Al (space group Fm-3m), (111) cleavage through a layer of substitutional Se on Al sites, Se coverage 3.63 atoms nm⁻² or 1 per 4 primitive 1×1 cells, no net cell charge, cleavage through a 2.30 Å interlayer gap
functional: r2SCAN meta-GGA
remark: not checked against measurements
change in rigid work of separation per Se atom relative to the pure crystal: -1.13 eV
ideal cleavage strength (rigid separation): 8.19 GPa
relative shift of the maximum traction from the pure-crystal value: -39.9 %